Within PBEsol on r2SCAN+rVV10 geometries, a ferroelectric Pca2_1 Hf0.5Zr0.5O2(001) film sandwiched between Ti-terminated TiN(111) electrodes under short-circuit conditions (8 cation planes thick, ordered alloy, at +1% biaxial strain, rock-salt TiN strained to fit the film, abrupt single-domain model, polarization counted from cubic fluorite) (remark: the same calculation in r2SCAN+rVV10 missed its lab check; includes any change in the interface's bonding) is found to have a change in the electron barrier on polarization switching (pointing away from the electrode minus toward it) of 0.05 eV.